Computed values

[r²SCAN] 4H-SiC, gallium-oxygen pair (Ga_Si–O_C), most favourable atomic arrangement for each defect charge (remark: not checked against measurements): relaxation volume in charge state +1 with the Fermi level at the valence band maximum = 2.4 Å^3, relaxation volume in charge state +1 with the Fermi level at the conduction band minimum = 2.7 Å^3, slope of defect formation energy vs. (001) biaxial tensile strain, charge state +1, Fermi level at VBM = -88 meV/%, strain sensitivity of the charged-state formation energy at the VBM, q = +1, uniaxial tensile stress along [100], signed per unit tensile strain = -35 meV/%
[r²SCAN] monoclinic HfO2 (P21/c, #14), barium-sulfur pair (Ba_Hf–S_O), most favourable atomic arrangement for each defect charge (remark: not checked against measurements): defect relaxation volume for q = 0 = 20.4 Å^3, formation energy sensitivity to equibiaxial tensile strain in the (001) plane for the defect with charge 0, ∂E_form/∂ε = -477 meV/%, formation energy change per unit tensile strain under [100] uniaxial stress, defect charge 0 = -160 meV/%